crystal & space group & case & functional & remark & formation energy [eV] \\
\hline
TiW$_3$N$_4$ & Imm2 & neutral tungsten monovacancy (site 1 of 2), 32-atom host supercell, chemical potentials taken from the elemental phases & HSE & doubtful: it includes the strain energy of another functional's geometry & -1.17 \\